Simulation summary

Task: estimate the r2SCAN+rVV10 result for a free-standing (110) film of 8 cation layers cut from polar orthorhombic (Pca21) HfO2 (polar axis c, with 3 HF taken up on each face per 36 Å² cell) (remark: not checked against measurements).
Answer: layer-resolved ECoN averaged over both slab faces, cation layer 1 from the surface 6.6, layer-resolved ECoN averaged over both slab faces, cation layer 2 from the surface 6.6, layer-resolved ECoN averaged over both slab faces, cation layer 3 from the surface 6.8 and layer-resolved ECoN averaged over both slab faces, cation layer 4 from the surface 6.8